DFT results

Compound & Functional & Remark & Valence band offset [eV] & Conduction band offset [eV] \\
\hline
Al4AsSb3 on GaIn3As4 at +0.8% strain, cation first & r²SCAN & positive if it keeps its carrier in the second material & -0.146 & 1.05 \\